Simulation summary

LuFe4Cm3O12 in Pm | r2SCAN+U | field gradient Vzz (Lu) -17.5 ×10²¹ V/m² | field gradient's asymmetry (Lu) 0.56 | quadrupole coupling size (Lu) 1473 MHz | highest NQR line (Lu) 305 MHz
titanium(II) selenide (TiSe) in P2₁/m, No. 11 | r2SCAN+rVV10 | field gradient Vzz (Ti) 0.94 ×10²¹ V/m² | field gradient's asymmetry (Ti) 0.04 | quadrupole coupling size (Ti) 5.62 MHz | highest NQR line (Ti) 1.20 MHz | field gradient Vzz (Se) 6.42 ×10²¹ V/m² | field gradient's asymmetry (Se) 0.01
C10H22Cl4Cu2N2 in P21/c | r2SCAN+rVV10 | field gradient Vzz (N) 1.80 ×10²¹ V/m² | field gradient's asymmetry (N) 0.99 | quadrupole coupling size (N) 0.888 MHz | highest NQR line (N) 0.885 MHz | field gradient Vzz (Cu) 11.2 ×10²¹ V/m² | field gradient's asymmetry (Cu) 0.06
Tl₂Mn(SeO₄)₂·6H₂O in P2₁/c, No. 14 | r2SCAN+U | field gradient Vzz (Tl) -3.51 ×10²¹ V/m² | field gradient's asymmetry (Tl) 0.77 | field gradient Vzz (Mn) -2.53 ×10²¹ V/m² | field gradient's asymmetry (Mn) 0.59 | quadrupole coupling size (Mn) 20.2 MHz | highest NQR line (Mn) 5.73 MHz
MnSn2SbTe5 in Cmc21 | r2SCAN+rVV10 | field gradient Vzz (Mn) -2.03 ×10²¹ V/m² | field gradient's asymmetry (Mn) 0.43 | quadrupole coupling size (Mn) 16.2 MHz | highest NQR line (Mn) 4.69 MHz | field gradient Vzz (Sb) -13.9 ×10²¹ V/m² | field gradient's asymmetry (Sb) 0.05
Ni1 Ti2 Zn1 in P4mm, No. 99 | r²SCAN | field gradient Vzz (Ni) -2.44 ×10²¹ V/m² | field gradient's asymmetry (Ni) 0.00 | quadrupole coupling size (Ni) 9.57 MHz | highest NQR line (Ni) 4.78 MHz | field gradient Vzz (Zn) -1.66 ×10²¹ V/m² | field gradient's asymmetry (Zn) 0.00
Ga1 In3 Sc4 in P4/mmm, No. 123 | r²SCAN | field gradient Vzz (Ga) -8.82 ×10²¹ V/m² | field gradient's asymmetry (Ga) 0.00 | quadrupole coupling size (Ga) 36.5 MHz | highest NQR line (Ga) 18.2 MHz
C14H23NOSi in P-1 | r2SCAN+rVV10 | field gradient Vzz (N) -8.35 ×10²¹ V/m² | field gradient's asymmetry (N) 0.07 | quadrupole coupling size (N) 4.13 MHz | highest NQR line (N) 3.17 MHz | field gradient Vzz (Si) 5.41 ×10²¹ V/m² | field gradient's asymmetry (Si) 0.09
BaSrF2 in R-3m | r²SCAN | field gradient Vzz (Ba) 16.0 ×10²¹ V/m² | field gradient's asymmetry (Ba) 0.00 | quadrupole coupling size (Ba) 91.5 MHz | highest NQR line (Ba) 45.8 MHz | field gradient Vzz (Sr) -7.23 ×10²¹ V/m² | field gradient's asymmetry (Sr) 0.00
La4SiTe3 in P2/c | r2SCAN+rVV10 | field gradient Vzz (Si) 0.29 ×10²¹ V/m² | field gradient's asymmetry (Si) 0.52
Hf1 Pb1 Te4 Tl2 in C2/c, No. 15 | r2SCAN+rVV10 | field gradient Vzz (Tl) -3.48 ×10²¹ V/m² | field gradient's asymmetry (Tl) 0.92 | field gradient Vzz (Pb) -4.78 ×10²¹ V/m² | field gradient's asymmetry (Pb) 0.41 | field gradient Vzz (Hf) -2.01 ×10²¹ V/m² | field gradient's asymmetry (Hf) 0.76
Au1 Ga2 Pd3 in Ibam, No. 72 | r²SCAN | field gradient Vzz (Ga) -6.15 ×10²¹ V/m² | field gradient's asymmetry (Ga) 0.12 | quadrupole coupling size (Ga) 25.4 MHz | highest NQR line (Ga) 12.7 MHz
Ca1 Cu2 Sn2 in C2/m, No. 12 | r²SCAN | field gradient Vzz (Ca) -1.76 ×10²¹ V/m² | field gradient's asymmetry (Ca) 0.81 | quadrupole coupling size (Ca) 1.74 MHz | highest NQR line (Ca) 0.346 MHz | field gradient Vzz (Cu) 2.58 ×10²¹ V/m² | field gradient's asymmetry (Cu) 0.53
Ag2 Pt1 Sr5 in C2/c, No. 15 | r²SCAN | field gradient Vzz (Ag) -3.69 ×10²¹ V/m² | field gradient's asymmetry (Ag) 0.63
CaPdF6 in P-31c | r²SCAN | field gradient Vzz (Ca) -0.97 ×10²¹ V/m² | field gradient's asymmetry (Ca) 0.00 | quadrupole coupling size (Ca) 0.959 MHz | highest NQR line (Ca) 0.206 MHz | field gradient Vzz (F) 21.8 ×10²¹ V/m² | field gradient's asymmetry (F) 0.08
Na1 P2 in C2/m, No. 12 | r²SCAN | field gradient Vzz (Na) -0.98 ×10²¹ V/m² | field gradient's asymmetry (Na) 0.81 | quadrupole coupling size (Na) 2.46 MHz | highest NQR line (Na) 1.36 MHz